Calculated properties

MS-B86bl gives CN3Ta4 [P-6m2] a N(E) within ~0.4 eV of E_F of 0.349 states/eV per atom.
r²SCAN predicts that a neutral Si monovacancy (next to 2 Ge, 2 Mo, 6 Ru and 4 Si) in Ge2Mo2Ru3Si3 [P2/m] (30-atom cell) has a N(E) within ~0.4 eV of E_F of 0.493 states/eV per atom.
HISS gives a neutral In monovacancy in Ag3InMg4 [P4/mmm] (64-atom cell) a N(E) within ~0.4 eV of E_F of 0.221 states/eV per atom.
r2SCAN+D3(BJ)-ATM predicts that a Sc-for-Cu substitution in T′-CuLa2O4 (1 in 5) has a N(E) within ~0.4 eV of E_F of 0.090 states/eV per atom.
optB86b-vdW gives Hg substituting for Cu (4-fold site) in Cu3InO6 [C2/m] (1 in 9) a N(E) within ~0.4 eV of E_F of 0.625 states/eV per atom, a spin polarization P close to the Fermi level of -1.73 %, a cell spin magnetic moment of 3.107 Bohr magnetons and a largest on-site spin moment of 0.263 Bohr magnetons.
r²SCAN gives a Ga-for-Pt substitution (10-fold site) in Al21Pt8 [I41/a] (1 in 16) a N(E) within ~0.4 eV of E_F of 0.206 states/eV per atom.
HSE06 predicts that a Sn-for-Sb substitution (site 3 of 3) in CuPd3Sb4Sr2 [P-4m2] (1 in 16) has a N(E) within ~0.4 eV of E_F of 0.331 states/eV per atom.
HISS predicts that YNiZn11 [P-1] has a N(E) within ~0.4 eV of E_F of 0.283 states/eV per atom.
r²SCAN gives a neutral Ga-on-Si antisite in Fe3GaSi2 [P6/mmm] (36-atom cell) a N(E) within ~0.4 eV of E_F of 0.418 states/eV per atom, a spin polarization P close to the Fermi level of -22.37 %, a cell spin magnetic moment of 30.9 Bohr magnetons and a largest on-site spin moment of 1.942 Bohr magnetons.
OFR2 predicts that a Cu-for-Ni substitution in Ge2NiZr2 [C2/m] (1 in 6) has a N(E) within ~0.4 eV of E_F of 0.518 states/eV per atom.
PBEsol gives a neutral Ru monovacancy (7-fold site) in La8Pt2Ru3 [P-1] (26-atom cell) a N(E) within ~0.4 eV of E_F of 0.818 states/eV per atom.
PBEsol gives Pd substituting for Ru in Ru3Pt [P63/mmc] (1 in 18) a N(E) within ~0.4 eV of E_F of 1.116 states/eV per atom.
HSE03 predicts that a Si-for-Ge substitution in C2GeNb4Sb [P-6m2] (1 in 4) has a N(E) within ~0.4 eV of E_F of 0.399 states/eV per atom.
HSE12 predicts that AuGeNa [Imm2] has a N(E) within ~0.4 eV of E_F of 0.221 states/eV per atom.
r²SCAN gives Au2Ti3Zr3 [Pmm2] a N(E) within ~0.4 eV of E_F of 0.992 states/eV per atom.
r²SCAN gives Mo substituting for Pt in Pt [Fm-3m] (1 in 27) a N(E) within ~0.4 eV of E_F of 1.304 states/eV per atom.
LDA gives a neutral Zr monovacancy in GaSiZr4 [I422] (24-atom cell) a N(E) within ~0.4 eV of E_F of 0.981 states/eV per atom.
rVV10 predicts that a Bi-for-Sn substitution (next to 1 S and 5 Se) in S2Se2SnV [Pm] (25% Bi) has a N(E) within ~0.4 eV of E_F of 0.516 states/eV per atom, a spin polarization P close to the Fermi level of 31.45 %, a cell spin magnetic moment of 2.071 Bohr magnetons and a largest on-site spin moment of 0.622 Bohr magnetons.
PBEsol gives a neutral N monovacancy (site 1 of 3) in CN3Nb2Ta6 [P2/m] (24-atom cell) a N(E) within ~0.4 eV of E_F of 0.526 states/eV per atom.
HSE12s predicts that a neutral B interstitial defect in C5Zr6 [C2/m] (33-atom cell) has a N(E) within ~0.4 eV of E_F of 0.199 states/eV per atom.
HSE06 gives a neutral Ca antisite on the Pd site (site 3 of 3) in AgCa6Pd5 [Cmmm] (36-atom cell) a N(E) within ~0.4 eV of E_F of 0.300 states/eV per atom.
r²SCAN gives a neutral B interstitial defect in Nb3Pd2 [I4/mmm] (25-atom cell) a N(E) within ~0.4 eV of E_F of 0.680 states/eV per atom.
r²SCAN gives a neutral Ta monovacancy (site 2 of 5) in C8Ta5Zr3 [Cm] (48-atom cell) a N(E) within ~0.4 eV of E_F of 0.235 states/eV per atom.
PBEsol predicts that a neutral Cr monovacancy (next to 2 Co and 6 Cr) in CoCr8 [I4/mmm] (27-atom cell) has a N(E) within ~0.4 eV of E_F of 1.068 states/eV per atom, a spin polarization P close to the Fermi level of 6.87 %, a cell spin magnetic moment of 3.921 Bohr magnetons and a largest on-site spin moment of 1.205 Bohr magnetons.
r²SCAN gives As3BiCe2Li6 [Cm] a N(E) within ~0.4 eV of E_F of 1.193 states/eV per atom, a spin polarization P close to the Fermi level of 89.77 % and a largest on-site spin moment of 0.845 Bohr magnetons.
HSE06 predicts that a neutral Zn-on-Pd antisite in YPdZnGe2 [I-4m2] (25-atom cell) has a N(E) within ~0.4 eV of E_F of 0.205 states/eV per atom.
HSE06 gives a neutral Ir monovacancy (site 3 of 3) in Ir5Rh3 [Cmmm] (32-atom cell) a N(E) within ~0.4 eV of E_F of 0.801 states/eV per atom.
r2SCAN-L predicts that Cd substituting for Cu in Pd5AuCu2 [I4/mmm] (25% Cd) has a N(E) within ~0.4 eV of E_F of 0.804 states/eV per atom.
r²SCAN gives Co2HfGe2 [Fmmm] a N(E) within ~0.4 eV of E_F of 0.590 states/eV per atom.
PBEsol gives NZr3 [P-31c] a N(E) within ~0.4 eV of E_F of 0.831 states/eV per atom.
HSE06 predicts that a neutral Ru vacancy (site 2 of 3) in Ru7IrSi8 [Fmmm] (32-atom cell) (remark: doubtful) has a N(E) within ~0.4 eV of E_F of 0.129 states/eV per atom.
rVV10 gives Cu11Ga3 [Pm] a N(E) within ~0.4 eV of E_F of 0.297 states/eV per atom.